{"formula": "Ca₃SO₆", "sg": "R3̄, rhombohedral", "xc": "r2SCAN", "shear modulus (Hill average) [GPa]": 54.94, "Young's modulus (Hill average) [GPa]": 145.9, "elastic constant C11 [GPa]": 238.4, "elastic constant C12 [GPa]": 96.15, "elastic constant C13 [GPa]": 88.65}
{"formula": "Sb₂SSe₂", "sg": "R3m, rhombohedral", "xc": "r2SCAN-L", "electron effective mass [electron masses]": 0.22}